Compound	System	Theory	Remark	Ni-C bond length in the transition state (breaking bond) [Å]	Magnitude of the imaginary frequency at the transition state in the rigid-slab approximation [1/cm]	Bader charge on the adsorbate in the transition state (net) [e]	ΔZPE‡ (forward) [eV]
reaction Ni(CH2CHCH2)(Cp)* → Ni(Cp)* + CH2CHCH2* on Ni-terminated δ-Ni2Si(100) (axes b < a < c) precovered with 2.9 N(CH3)2 per nm²	simulation cell of 1.05 nm² in the surface plane	rev-vdW-DF2	the surface itself rearranges; the layer rearranges into a higher form than its reference, and a lower one may exist	3.23	80	-0.73	-0.05
the reaction Ni(EtCp)2* → Ni(EtCp)* + (EtCp)* on Al/Ni-terminated NiAl(110) precovered with 11.0 H per nm²	1.64 nm² cell	rev-vdW-DF2	-	2.01	12	-0.59	-0.09